Calculated properties

formula  space group  method  remark  formation energy from the elements [eV per atom]
NaAgBaCoV2O8  P3m1  r2SCAN  -  -2.3
Co3IrZr2  R-3m  RPA@r²SCAN  -  -0.4
C3Ta3W2Zr  P3m1  RPA@r²SCAN  -  -0.5
Hf2O8SiZr  P-42m  GAM  -  -2.8
CoRu7  P-6m2  MACE-MPA-0 (machine-learned potential)  -  0.0
Br2Cl4Rb2Te  I4/mmm  WC  doubtful: it includes the strain energy of another functional's geometry  -1.3
GaH6Ru  R-3  LDA  doubtful: it includes the strain energy of another functional's geometry  0.3
Pd3Sn  Fm-3m  TM  -  -0.5
Bi2GaZr3  Cmcm  PET-OMAD-S (machine-learned potential)  -  -0.4
MgNi4Ti3  R-3m  rMS-RPBEl  doubtful: it includes the strain energy of another functional's geometry  -0.3
infinite-layer SrCuO2  P4/mmm  PBEsol  -  -1.8
ordered ZnGa0.5Al0.5  Pmma  MACE-MPA-0 (machine-learned potential)  -  0.0
Be3ZnS3Te  Pm  PBEsol  -  -0.7
CeSF  P4/nmm  r2SCAN  doubtful: it includes the strain energy of another functional's geometry  -3.3
CoTaTiW  F-43m  LDA  -  -0.2
TiMo3S4Se4  P3m1  r²SCAN+D3(BJ)  -  -1.0
Zn2AlBiO6  R3  SCAN+rVV10  -  -1.8
V3CoNi3Si5  R3m  PBEsol  -  -0.3
Al2GeMgO6  P-3m1  r²SCAN+D3(BJ)  -  -2.7
Co2NiSi4Ti  Pm  r2SCAN  -  -0.3
C5HfTi3W  R3m  PET-MAD-S 1.6 (machine-learned potential)  -  -0.8
MoPd5  Cmmm  MACE-MPA-0 (machine-learned potential)  -  -0.1
CrHf2N6Nb3  P3m1  HSE06  doubtful: it includes the strain energy of another functional's geometry  -1.2
Co7Ni5  Pmm2  N12  doubtful: it includes the strain energy of another functional's geometry  0.0
Ba2CdO6Se  Fm-3m  PBEsol  -  -1.8
PPbPd5  P4/mmm  WC  doubtful: it includes the strain energy of another functional's geometry  -0.4
Cu3Fe  Cmcm  PET-OMat-S (machine-learned potential)  doubtful  0.2
MgPb3S4  P4/mmm  PET-MAD-S 1.6 (machine-learned potential)  -  -0.9
Ca2ZrSnO6  Pm  SevenNet-l3i5 (machine-learned potential)  -  -2.6
Ba3WO6  Fm-3m  r2SCAN  -  -2.9
CrNi2O6Ta  R3  PBEsol  -  -1.8
C14H4Br6N4  P-1  optPBE-vdW  -  0.0